Q: What does HSE06 on r²SCAN geometries give for an O atom (bonded to 4 In; 2.92 Å from the defect) at an O vacancy (charge +2; the missing O was bonded to 1 In and 2 Ga; nearest metals Ga at 1.8 Å, In at 2.3 Å, Ga at 2.7 Å, Ga at 2.8 Å and In at 3.2 Å) in amorphous In-Ga oxide (In:Ga = 1:1) (remark: such values missed their lab check; a learned potential made the glass; includes a lasting rearrangement of the glass)?
A: The ¹⁷O quadrupolar coupling constant C_Q is 1.95 MHz.

Q: What does LAK on r²SCAN geometries give for an O atom (bonded to 2 In and 1 Ga; 3.60 Å from the defect) at an O vacancy (charge 0; the missing O was bonded to 4 In; nearest metals In at 1.9 Å, In at 2.1 Å, In at 2.3 Å, In at 3.0 Å and Ga at 3.2 Å) in amorphous In-Ga oxide (In:Ga = 3:1) (remark: such values missed their lab check; a learned potential made the glass; it may ionize in a larger cell)?
A: The ¹⁷O quadrupolar coupling constant C_Q is 3.99 MHz.

Task: estimate the HSE06 on r²SCAN geometries result for an O atom (bonded to 3 Ga at 1.84 to 1.94 Å) in InGaZnO₄ in a low-density amorphous state at 5.24 g/cm³ (pristine, quenched model 2) (remark: such values missed their lab check; a learned potential made the glass).
Answer: ¹⁷O quadrupolar coupling constant C_Q 4.25 MHz

Task: estimate the r²SCAN result for an O atom (bonded to 1 Ga and 2 Zn; 3.15 Å from the defect) at an O vacancy (charge 0; the missing O was bonded to 1 Ga and 2 Zn; nearest metals Zn at 1.3 Å, Ga at 1.8 Å, Zn at 2.8 Å, Ga at 3.0 Å and Zn at 3.1 Å) in amorphous Ga-Zn oxide (Ga:Zn = 2:1) (remark: such values missed their lab check; a learned potential made the glass; includes a lasting rearrangement of the glass).
Answer: ¹⁷O quadrupolar coupling constant C_Q -4.33 MHz and EFG asymmetry parameter η 0.77

Task: estimate the r²SCAN result for an O atom (bonded to 1 In and 2 Ga at 1.85 to 2.22 Å) in amorphous In-Ga-Zn-O (In:Ga:Zn = 1:3:2) (pristine, quenched model 2) (remark: such values missed their lab check; a learned potential made the glass).
Answer: ¹⁷O quadrupolar coupling constant C_Q 4.93 MHz and EFG asymmetry parameter η 0.74

Task: estimate the LAK on r²SCAN geometries result for an O atom (bonded to 4 In; 3.70 Å from the defect) at interstitial H (charge +1; as a hydroxyl; nearest metals Zn at 2.4 Å, Zn at 2.6 Å, In at 2.6 Å, In at 2.8 Å and In at 3.0 Å) in amorphous In-Zn-O with In:Zn = 1:1 (remark: such values missed their lab check; a learned potential made the glass).
Answer: ¹⁷O quadrupolar coupling constant C_Q 1.94 MHz

Q: What does LAK on r²SCAN geometries give for an O atom (bonded to 3 Ga; 2.48 Å from the defect) at interstitial H (charge -1; as H on metal; nearest metals Ga at 1.5 Å, Ga at 2.7 Å, In at 2.8 Å, Ga at 3.0 Å and Ga at 3.0 Å) in amorphous In-Ga-Zn-O (In:Ga:Zn = 1:2:1) (remark: such values missed their lab check; a learned potential made the glass; usually not the lowest form at this charge; includes a lasting rearrangement of the glass)?
A: The ¹⁷O quadrupolar coupling constant C_Q is 6.26 MHz.

Task: estimate the r²SCAN result for an O atom (bonded to 1 In and 2 Zn at 1.88 to 2.04 Å) in amorphous In-Ga-Zn-O (In:Ga:Zn = 3:1:2) (pristine, quenched model 5) (remark: such values missed their lab check; a learned potential made the glass).
Answer: ¹⁷O quadrupolar coupling constant C_Q 4.01 MHz and EFG asymmetry parameter η 0.52

Q: What does r²SCAN with semicore states give for an O atom (bonded to 1 In, 1 Ga and 1 Zn at 1.95 to 2.11 Å) in amorphous In-Ga-Zn-O (In:Ga:Zn = 4:2:3) (pristine, quenched model 1) (remark: such values missed their lab check; a learned potential made the glass)?
A: The ¹⁷O quadrupolar coupling constant C_Q is 4.29 MHz.

Task: estimate the r²SCAN result for an O atom (bonded to 3 Ga; 3.95 Å from the defect) at interstitial H (charge -1; as H on metal; nearest metals Ga at 1.5 Å, Ga at 1.9 Å, Ga at 2.9 Å, Ga at 3.2 Å and Ga at 3.3 Å) in amorphous Ga2O3 (remark: such values missed their lab check; a learned potential made the glass; usually not the lowest form at this charge).
Answer: ¹⁷O quadrupolar coupling constant C_Q 5.93 MHz and EFG asymmetry parameter η 0.38

Task: estimate the r²SCAN with semicore states result for an O atom (bonded to 3 In and 1 Ga at 1.87 to 2.26 Å) in amorphous In-Ga oxide (In:Ga = 2:1) (defect-free, quenched sample 1) (remark: such values missed their lab check; a learned potential made the glass).
Answer: ¹⁷O quadrupolar coupling constant C_Q -2.94 MHz

Q: What does LAK on r²SCAN geometries give for an O atom (neighbours Zn at 1.92 Å (which has 4 O), In at 2.07 Å (5 O), In at 2.10 Å (6 O), In at 2.42 Å (6 O); 1.86 Å from the defect) at an O vacancy (charge +2; the missing O was bonded to 3 In and 1 Zn; nearest metals Zn at 1.9 Å, In at 2.3 Å, In at 2.6 Å, In at 2.7 Å and In at 3.2 Å) in amorphous In-Zn-O with In:Zn = 2:1 (remark: such values missed their lab check; a learned potential made the glass)?
A: The ¹⁷O quadrupolar coupling constant C_Q is -1.59 MHz and the EFG asymmetry parameter η is 0.46.